Calculated properties

Q: What does r²SCAN give for Y2HfTiN2O4 (space group C2)?
A: The static relative permittivity is 43.

Task: estimate the HSE result for Ag2ZnSnS4 (space group I-4) (at 2 GPa).
Answer: computed minimum direct band gap 1.724 eV